[DFT (PBEsol)] sigma-Ta2Al (P42/mnm), -1% uniaxial strain along [110]: mean transverse strain ε_trans = 0.269 %
[B3LYP] GeSi3O8 (C2), -3% uniaxial strain along [001], other dimensions held: calculated energy gap = 6.9 eV
[MACE-MPA-0 (machine-learned potential)] trigonal Ca3SrNb2O9 (P-3m1) (remark: without LO-TO splitting): maximum zone-center phonon frequency (no LO-TO splitting) = 853 cm^-1
[DFT (PBE)] HfPt3Se8, two-dimensional structure, under an in-plane biaxial strain of +0.8%: electron affinity (EA) = 4.7 eV
[HSE06@PBE] hexagonal Zn2SSe (P63mc), (0001) biaxial strain, ε = +3%: calculated minimum direct energy gap = 2.279 eV
[DFT (r2SCAN)] tetragonal TiWO5 (I4mm), at the lattice parameters of SnWO5 (remark: doubtful): directionally averaged hole effective mass (harmonic mean) = 1.551 m0
[DFT (PBE)] tetragonal LiInO2 (lithium indate) (I41/amd), +2% [001] uniaxial strain: average volume per atom = 12 Å3/atom
[DFT (PBEsol)] rhombohedral Na3Li2F5 (R-3m), uniaxial [0001] strain of +4.5%, laterally clamped: mean nearest-neighbour distance = 2.201 Å, distance from lithium to the closest atom in its first coordination shell = 2.136 Å, maximum distance from Li to its first-shell neighbors = 2.136 Å
[PBEsol+U] cubic ZnCr2O4 (zinc chromite) (Fd-3m), AFM, alternating (001) planes: magnetic moment = 0.0 μ_B/atom
[DFT (PBEsol)] CsBiF4 (R-3m), at 3 GPa (remark: doubtful): electron effective mass m* = 1.21 m0
[PET-OMAD-S (machine-learned potential)] tetragonal PbSnCdTe3 (I4mm) (remark: without LO-TO splitting): maximum zone-center phonon frequency (no LO-TO splitting) = 121 cm^-1
[DFT (PBE)] rhombohedral PrTiO3 (R-3c), (0001) biaxial strain, ε = +2%: magnetic moment = 0.5 μ_B/atom; vs observed: unstrained PrTiO3 (phase not stated): saturation moment per atom 0.1 μB (4.2 K, net moment of non-collinear magnetic structure, magnetization)
[PBE+D3] orthorhombic CdGeO2Br2 (Pmm2), under 1.5 GPa pressure (remark: doubtful): DOS within ~0.2 eV of E_F = 0.026 states/eV per atom
[DFT (PBEsol)] trigonal PtCo2Ni (P3m1): unit cell dimension a = 2.596 Å, unit-cell edge length c = 8.136 Å, volumetric mass density = 12.99 g/cm3, mean nearest-neighbour distance = 2.455 Å, distance from nickel to the closest atom in its first coordination shell = 2.430 Å, maximum distance from Ni to its first-shell neighbors = 2.657 Å
[MACE-MPA-0 (machine-learned potential)] orthorhombic Pb2SnGeS6 (Amm2) (remark: doubtful: it relaxed to a cell whose proportions differ from the given one's by over 8%): ΔH_f = -0.4 eV per atom
[GFN1-xTB (tight binding)] monoclinic Al8P3As5 (Pm), -3.6% [001] uniaxial strain: average volume per atom = 21 Å3/atom